Simulation summary

## HgSnMgO3 (#25), at 12 GPa
HSEsol results
calculated electronic band gap: 0.00 eV

## RbLaAu4O8 (#82)
PBE+D3 results
calculated electronic band gap: 1.44 eV

## In2Ga6Se5S3 (#156), -2.25% biaxial strain in the (0001) plane
HSE06@PBE results
calculated electronic band gap: 1.87 eV

## AlSbO4 (P3121), at 6 GPa
GGA-PBE results
calculated electronic band gap: 2.44 eV

## Ga3Al4P2As5 (Cm), -2% biaxial strain in the (010) plane
HSE06@PBE results
calculated electronic band gap: 1.78 eV

## Zn2InAlO5 (#194)
HSE06@PBE results
calculated electronic band gap: 3.50 eV

## Pb2TeS (#123)
GGA-PBEsol results
calculated electronic band gap: 0.00 eV

## NaBiTi2O6 (P4mm)
GGA-PBE results
calculated electronic band gap: 2.42 eV
measured: Na0.5Bi0.5TiO3 (alloy, R3c): optical gap = 3.03 eV (ceramic, direct-gap Tauc plot, UV-visible Tauc plot)